Calculated properties

r2SCAN run on Fe2PdSn (space group P21/m, #11) finished: density = 8.84 g/cm³, energy above competing phases = 109 meV/atom, cohesive energy = 4.31 eV/atom, states at Fermi level = 0.50 per eV per atom